Calculated properties

At the r²SCAN+rVV10 level, cubic InAs(110) covered by orthorhombic AlTaO4(010) shows an ideal work of separation of 0.394 J m⁻², a minimum interfacial distance of 2.41 Å and an interfacial dipole energy of 0.114 eV.